We ran r2SCAN meta-GGA on amorphous SiO2/largely crystalline HfO2 with a layer of Sc-Sr oxide containing 50% Sc and 50% Sr (remark: a learned potential made the glass) and found that its Vt shift is -0.715 V, its added thickness is 2.294 angstrom and its energy relative to the crystalline oxide, normalised per cation is -0.525 eV. When Al(111) in contact with wurtzite-structured AlN(11−20) is calculated with r²SCAN+rVV10 with HSE06 band edges, the n-type barrier height is 2.32 eV. Experiment gives Al on AlN a Schottky barrier for electrons of 1.76 eV (film). We ran r²SCAN+rVV10 with HSE06 band edges on the tetragonal Ta5Ge3(110)/cubic ZrO2(110) contact (remark: this method failed a lab check: a barrier's change between two metals on one substrate) and found that its n-type barrier height is 1.04 eV and its p-type barrier height is 3.95 eV. When tetragonal HfO2(001) (distorted by relaxation)/cubic ZrN(100) is calculated with r²SCAN+rVV10 (remark: an idealized interface; this method failed its lab check), the inverse areal capacitance of the interface with ions free to relax is 0.2 m²/F and the EOT increase with ions allowed to relax is 0.1 angstrom. We ran r2SCAN meta-GGA on Pd3Pb on ZnO(0001) and found that its interface energy per unit area is 1.09 J m-2. When the Al0.9375In0.0625N/Ga0.5625Al0.4375N heterojunction, coherently strained to (0001)-oriented AlN is calculated with HSE06 + spin-orbit coupling, the conduction-band offset (Ga0.5625Al0.4375N minus Al0.9375In0.0625N) is -0.425 eV, the calculated Eg(In0.0625Al0.9375N) is 4.974 eV and the calculated Eg(Al0.4375Ga0.5625N) is 4.265 eV. When the cubic ZrRu(100)/cubic Ca2Ta2O7(100) contact is calculated with r²SCAN+rVV10 with HSE06 band edges (remark: this method failed a lab check: a barrier's change between two metals on one substrate), the n-type barrier height is 0.66 eV and the p-type barrier height is 3.05 eV. When rhombohedral BaNiF6(11-20)/rhombohedral ZrCl2(0001) is calculated with r²SCAN+rVV10, the interfacial work of separation is 0.40 J m-2, the d_min (film–substrate) is 2.79 angstrom and the interface dipole is 2.78 eV. When tetragonal Rb2CaH4(001) with a tetragonal Cu2CdSnTe4(001) overlayer is calculated with r²SCAN+rVV10 with HSE06 band edges, the valence-band offset (Cu2CdSnTe4 minus Rb2CaH4) is 1.79 eV and the conduction-band offset (Cu2CdSnTe4 minus Rb2CaH4) is -2.13 eV. When CuPd(110) in contact with ilmenite-structured ZnTiO3(0001) is calculated with r²SCAN+rVV10, the interfacial distance is 1.90 angstrom. When the cubic YPt3(111)/hexagonal InGaO3(0001) contact is calculated with r²SCAN+rVV10 with HSE06 band edges (remark: this method failed a lab check: a barrier's change between two metals on one substrate), the n-type barrier height is 0.11 eV and the p-type barrier height is 3.19 eV. When Mo2C on AlGaN2(0001) is calculated with r²SCAN with HSE06 band edges (remark: this method failed its lab check), the n-type barrier height is 2.37 eV and the p-type barrier height is 1.82 eV.